Simulation summary

lutetium nickelate (LuNiO3) (Imma), (001) surface plane, a half layer of Lu termination above a half layer of O, O, a half layer of Lu and 2 Ni by r2SCAN → mean in-plane tensile surface stress 1.3 N/m
In4MgSc3(101) surface (I4/mmm), a half layer of Mg termination above In by r2SCAN → mean in-plane tensile surface stress 1.5 N/m
PdGeSeS2(100) surface (C2/m), S termination above S and Pd by r²SCAN+rVV10 → mean in-plane tensile surface stress 0.0 N/m
Cd3Hg2SeS4(1110) surface (I-4m2), Cd3Hg2SeS4 termination above Cd3Hg2SeS4 by r²SCAN+rVV10 → mean in-plane tensile surface stress 0.2 N/m